Simulation summary

compound  case  theory  remark  distance along the interface normal from the film's last cations to the 1st electrode layer [Å]  first-layer buckling of the electrode [Å]  areal charge density σ of the nearer electrode half from Bader analysis [e/nm²]  avg. Bader charge, outermost film O [e]  height of the film's outermost O atom relative to its last cation plane [Å]
a shorted capacitor of tetragonal (P4mm) KNbO3 (001) between NiO2-ended LaNiO3(001) electrodes  17 cation planes thick, ending in KO, cubic perovskite LaNiO3 strained to fit the film, abrupt single-domain model, at the interface that the polarization points away from  r²SCAN+rVV10  not checked against measurements  1.94  0.28  0.28  -1.05  -0.03